formula & space group & case & functional & remark & result \\
\hline
bare GaN(10-10) & - & band of the symmetric Si-C stretch of CH3 bonded to Si (one mode per cell) at the reacting site after the step SiMe3(NMe2) → SiMe3* + NMe2*, 1.0 nm² cell & PBEsol & not checked against measurements; the product may have lower forms & infrared intensity (per cell, field normal to the surface) 6.1 km/mol \\
bilayer of BiTeCl (Te-Bi-Cl from the bottom) on BiTeCl (Cl-Bi-Te from the bottom) in AcB CaB stacking & - & sites lettered from the bottom, anions in capitals & optB86b-vdW & not checked against measurements; sensitive to the choice of valence shells & interlayer spacing between the facing atomic planes 3.167 Å \\
single W adatom on clean TaC(100) & - & - & r2SCAN+rVV10 & - & distance to the nearest C atom (at the easiest hop's saddle) 1.94 Å; height above the clean surface's outermost atom (at the easiest hop's saddle) 1.71 Å; Bader charge (at the easiest hop's saddle) 0.19 e; magnitude of its Hirshfeld spin moment (at the easiest hop's saddle) 0.80 μB \\
reaction Al(N(CH3)2)3* → Al(N(CH3)2)2* + N(CH3)2* on Al-terminated RuAl(100) precovered with 11.2 F per nm² & - & 1.61 nm² cell & rev-vdW-DF2 & this method missed its lab check on clean surfaces' barriers; the barrier may be too high, as the path starts above the reactants' lowest state; the layer rearranges into a higher form than its reference, and a lower one may exist; the search may have missed a lower arrangement of the layer; it binds differently on the clean surface & energy of the transition state less that on the clean surface, both relative to the gas 0.10 eV \\
bare β-Ga2O3(010) & - & ordered monolayer of the amine C6H7N (R-NH2 → RNH2*, R = phenyl), 1.46 molecules per nm², 1 per cell & BEEF-vdW on rev-vdW-DF2 geometries & this kind of calculation missed its lab check; such changes were mostly too negative & change in work function on coating (the step in the vacuum level, with no band bending) -1.59 eV \\
surface reaction IrF(ads) + H(ads) → Ir(ads) + HF(ads) on Ir(100) & - & - & rev-vdW-DF2 & this method missed its lab check; the saddle is only one stage's, and another may be higher; DFT didn't follow the whole path; the top lies below the separated reactants or products & activation barrier from the separately adsorbed reactants 1.44 eV \\
reaction OH* → H* + O* on Al/Cu-terminated η2-CuAl(001) (axes b < c < a) & - & - & harmonic transition-state theory on r2SCAN+rVV10//rev-vdW-DF2 & the same calculation in rev-vdW-DF2 missed its lab check on barriers & log10 of the forward rate constant in s⁻¹ (200 °C) 3.6; log10 of the forward rate constant in s⁻¹ (300 °C) 5.2; log10 of the forward rate constant in s⁻¹ (400 °C) 6.4; log10 of the backward rate constant in s⁻¹ (300 °C, per site at unit coverages) 5.1 \\
the reaction CHNH* → CH* + NH* on Al-terminated D023-ZrAl3(110) & - & - & optB88-vdW//rev-vdW-DF2 & not checked against measurements & reaction energy (each species adsorbed separately) -1.07 eV \\
the aqueous cleavage of the B-N bond of B(NH2)(OH)-NHB(NH2)2 (a cluster model of boron nitride) by H3PO4 & - & 3 further explicit waters, etchant at 1 mol/L, associative path & ωB97M-V/SMD//B3LYP-D4 & this method missed its lab check; probably overstates the barrier, as another protonated group would leave first & Gibbs energy barrier at 25 °C (largest rise from the reactants or any minimum reached first) 48.6 kJ/mol; log10 of the Eyring rate per bond in s⁻¹ (25 °C, 1 mol/L of etchant) 4.3 \\
a-GeO2 & - & reaction Ge-O + CH3OH → Ge-OCH3 + H-O of one molecule with one Ge-O bond, at one 1.75 Å bond picked for a low transition state, with the attacked Ge bonded to 4 O, and the leaving O to 2 Ge at an angle of 113° to the bond & r2SCAN+rVV10 & a learned potential made the glass & zero-point correction to the energy of the molecule beside the bond before it reacts (relative to the free gas and the empty glass) 0.07 eV \\
amorphous In-Ga-Zn oxide (In:Ga:Zn = 1:3:6) & - & O atom (bonded to 4 Zn; 3.30 Å from the defect) at interstitial H (charge -1; as a hydroxyl; nearest metals Zn at 2.6 Å, Zn at 2.6 Å, Zn at 2.6 Å, Ga at 2.7 Å and Zn at 2.7 Å) & r2SCAN & such values missed their lab check; a learned potential made the glass; metals trap two of the electrons, and in HSE06 such forms are almost never as stable as charge +1; includes a lasting rearrangement of the glass & quadrupole coupling C_Q of ¹⁷O -2.31 MHz; field-gradient asymmetry η 0.66 \\
ZnO (P63mc) with Ce on 2.08% of the Zn sites (8.8×10²⁰ cm⁻³) & - & periodic array of neutral dopants, at the undoped r2SCAN lattice, site symmetry m, no spin-orbit coupling & r2SCAN & not checked against measurements; another form is close in energy, and other methods may prefer it; the relaxation didn't fully converge & dopant scattering potential for electrons (rms matrix element times cell volume, between states 0.60 Å⁻¹ apart and 1.05 eV from the band edge) 38 eV Å³ \\
TiB2 & P6/mmm & Ca migration by the vacancy mechanism, on Ti's site, paired with a vacancy of Ti & RPBE on r2SCAN geometries & not checked against measurements; may not be converged with the cell's size & solute-vacancy binding energy (positive if they attract) -0.25 eV \\
wurtzite-structure ZnO with 50% of its cation sites occupied by Ca & - & stress-free, one quasi-random Zn24Ca24O48 cell & HSE06 & this method missed its lab check & theoretical band gap (counting any defect levels) 3.54 eV \\
amorphous oxide of In and Zn in the atomic ratio 1:2 & - & O atom (bonded to 2 In and 2 Zn; 3.84 Å from the defect) at interstitial H (charge +1; as a hydroxyl; nearest metals In at 2.5 Å, In at 2.5 Å, In at 2.6 Å, In at 2.7 Å and In at 3.5 Å) & r2SCAN & such values missed their lab check; a learned potential made the glass; includes a lasting rearrangement of the glass & quadrupole coupling C_Q of ¹⁷O 2.15 MHz; field-gradient asymmetry η 0.49 \\
N vacancy plus H close to the interface between SiO2 and a polar face of GaN & - & 3.9 Å into the GaN from interface 1, the Ga face, (0001), of GaN against SiO2 & TASK & one site in one model; shallow levels aren't counted; the passivant doesn't stay bonded at the defect & stable charge with the Fermi level at the VBM of GaN 2 e; stable charge with the Fermi level at the CBM of GaN 0.00 e \\
amorphous HfSiO4 & - & reaction Si-O + H2S → Si-SH + H-O of one molecule with one Si-O bond, at one 1.62 Å bond picked as typical, with the attacked Si bonded to 4 O, and the leaving O to 2 Si at an angle of 138° to the bond & PBE0-D3(BJ) on r2SCAN+rVV10 geometries & not checked against measurements; a learned potential made the glass; the search is unsure in glasses with a metal & energy of the molecule beside the bond before it reacts (relative to the free gas and the empty glass) -0.06 eV \\
H-terminated Si(100)-(2×1) with one H per dimer atom & - & reaction Si-H* + VOCl3 → Si-VOCl2* + HCl (ligand exchange on a hydrogen-ended surface), 1.18 nm² cell & transition-state theory on rev-vdW-DF2//r2SCAN+rVV10 & not checked against measurements & log10 of the rate constant of crossing the barrier in s⁻¹ (from the adsorbed state, 300 °C) 1.4; log10 of the rate constant of crossing the barrier in s⁻¹ (from the adsorbed state, 400 °C) 3.1 \\
otherwise H-covered 4H-SiC(11-20) & - & reaction H(g) + SiH2Cl* → SiH2* + HCl(g) (abstraction by a radical) at a surface Si atom, a neighbouring C bears H, 1.07 nm² cell & ωB97M-V//r2SCAN+rVV10 & not checked against measurements; the reference surface relaxed to a lower form & adsorption energy before reaction (negative if bound) 0.02 eV; reaction energy (from the separated reactants to the separated products) 0.17 eV \\
fluorinated (-111) surface of monoclinic HfO2 with 18.3 F atoms per nm² & - & reaction Hf* + 4 F* + 3 iPrOH(g) → Hf vacancy + HfF(OiPr)3(g) + 3 HF(g) at a top Hf atom (originally bonded to 6 F; already out on the surface, 6.3 Å from its lattice site), in a rebuilt form of the surface, 1.31 nm² cell & HSE06-D3(BJ)//r2SCAN+rVV10 & r2SCAN+rVV10 missed its lab check on which materials etch; the surface has many rebuilt forms, and lower ones may exist; the surface is metastable, as it has a lower form & overall reaction energy per atom removed 3.50 eV \\
B diffusion along the coincidence interface between Cu (111) and the N-terminated (0001) face of WC-type TaN & - & matched at 4:3 surface cells, rotated by 30°, TaN strained by -0.6% and -0.6% & RPBE & the same calculation in r2SCAN missed its lab check; an idealized interface & energy of the substitutional B above the most stable state of B there 0.01 eV; energy of the interstitial B above the most stable state of B there 0.00 eV \\
extra O atom at an interstitial site near the amorphous HfO2/amorphous InGaZnO4 interface & - & 1.6 Å into the amorphous InGaZnO4 from interface 1, bonded to 1 In + 1 O + 1 Zn at charge 0, bonded to 1 Hf + 1 In + 1 Zn at charge -2 & HISS & one site in one model; includes a wider rearrangement of the stack; not converged with the cell's size; the same calculation in HSE06 missed its lab check & transition level above valence band of amorphous InGaZnO4 (0/-2) 2.26 eV \\
bare Ru(0001) slab & - & O atom (bonded to C) of intact adsorbed COS, coverage 0.99 per nm² & PBEsol ΔSCF on r2SCAN+rVV10 geometries & its lab check passed, but had no case like this; at best metastable, as a reacted form is lower & core-level O 1s binding energy (from the Fermi level, calibrated to one measured line) 532.71 eV \\
amorphous oxide of In and Ga in the atomic ratio 3:1 & - & O atom (bonded to 3 In; 2.80 Å from the defect) at interstitial H (charge -1; as H on metal; nearest metals In at 1.8 Å, In at 1.9 Å, Ga at 2.8 Å, In at 3.1 Å and In at 3.4 Å) & r2SCAN & such values missed their lab check; a learned potential made the glass; usually not the lowest form at this charge & quadrupole coupling C_Q of ¹⁷O 6.45 MHz; field-gradient asymmetry η 0.33 \\